[PBEsol on HSE06 geometries] beta-Si3N4, platinum interstitial, charge +1, spin 1/2, about Ci symmetry, nucleus: Pt with 6 N at 2.40 to 2.67 Å, part of the defect and with the most spin: net spin on the atom (in its Voronoi cell) = 0.625 electrons
[PBEsol on HSE06 geometries] diamond cubic Si, chlorine interstitial adjacent to sulfur at a substitutional site, charge 0, spin 1/2, about Cs symmetry, nucleus: Si with 4 Si at 2.35 to 2.36 Å, 3.4 Å from the atom with the most spin: net spin on the atom (in its Voronoi cell) = 0.024 electrons
[PBEsol on HSE06 geometries] monoclinic ZrO2 (P21/c, No. 14), oxygen self-interstitial, charge -1, spin 1/2, about C1 symmetry, nucleus: Zr with 7 O at 2.06 to 2.29 Å, 3.19 Å from the atom with the most spin (remark: this charge is never the stable one): net spin on the atom (in its Voronoi cell) = -0.004 electrons
[r2SCAN on HSE06 geometries] ordered Hf0.5Zr0.5O2 (Pc, No. 7), zirconium monovacancy, polar orthorhombic phase, Hf and Zr in alternate (001) planes, charge -1, spin 1/2, about C1 symmetry, nucleus: Hf with 7 O at 2.05 to 2.32 Å, 4.18 Å from the atom with the most spin (remark: the state is in doubt): net spin on the atom (in its Voronoi cell) = 0.000 electrons
[PBEsol on HSE06 geometries] InGaZnO4 (P2/m), interstitial F, Ga and Zn ordered in rows, charge +2, spin 3/2, about Cs symmetry, nucleus: F with 1 Ga at 1.92 Å and 2 Zn at 1.99 to 2.00 Å, part of the defect, 4.45 Å from the atom with the most spin: net spin on the atom (in its Voronoi cell) = 0.041 electrons
[DD-PBE0 on HSE06 geometries] monoclinic HfO2, silicon replacing hafnium, charge -1, spin 1/2, about C1 symmetry, nucleus: Si with 3 O at 1.67 to 1.70 Å, part of the defect and with the most spin: net spin on the atom (in its Voronoi cell) = 0.608 electrons
[r2SCAN on HSE06 geometries] α-quartz SiO2, yttrium replacing silicon, charge +1, spin 1, about C1 symmetry, nucleus: Si with 4 O at 1.59 to 1.67 Å, 3.94 Å from the atom with the most spin (remark: a lower, rearranged state exists): net spin on the atom (in its Voronoi cell) = -0.010 electrons
[r2SCAN on HSE06 geometries] cubic diamond (C), fluorine at a substitutional site, charge -1, spin 1, about C3v symmetry, nucleus: C with 4 C at 1.48 to 1.56 Å, 1.48 Å from the atom with the most spin, mean of 6 alike: net spin on the atom (in its Voronoi cell) = -0.007 electrons
[hybrid DFT (HSE06)] cubic Y2O3 (Ia-3), interstitial O, charge -1, spin 1/2, about C1 symmetry, nucleus: Y with 6 O at 2.24 to 2.30 Å, 4.21 Å from the atom with the most spin (remark: this charge is never the stable one): net spin on the atom (in its Voronoi cell) = 0.003 electrons, net p spin on the atom (in its PAW sphere) = 0.005 electrons, net d spin on the atom (in its PAW sphere) = 0.003 electrons, net f spin on the atom (in its PAW sphere) = 0.002 electrons
[DD-PBE0 on HSE06 geometries] diamond-cubic Ge, divacancy, at the measured lattice, charge -1, spin 1/2, about Cs symmetry, nucleus: Ge with 3 Ge at 2.47 to 2.49 Å, 4.39 Å from the atom with the most spin (remark: this charge is never the stable one; may be spin-contaminated): net spin on the atom (in its Voronoi cell) = -0.015 electrons
[hybrid DFT (HSE06)] zinc-blende GaAs (F-43m), O on As's site next to a vacancy of Ga, charge -1, spin 1/2, about Cs symmetry, nucleus: As with 4 Ga at 2.45 to 2.47 Å, 4.16 Å from the atom with the most spin, mean of 2 alike, the higher in isotropic coupling's size of 2 such: net spin on the atom (in its Voronoi cell) = 0.025 electrons, net s spin on the atom (in its PAW sphere) = 0.001 electrons, net p spin on the atom (in its PAW sphere) = 0.015 electrons
[DD-PBE0 on HSE06 geometries] zinc-blende Si0.5Ge0.5 (F-43m, No. 216), silicon–germanium divacancy, an ordered alloy, charge +1, spin 1/2, about Cs symmetry, nucleus: Ge with 3 Si at 2.38 to 2.40 Å, 6.11 Å from the atom with the most spin: net spin on the atom (in its Voronoi cell) = 0.202 electrons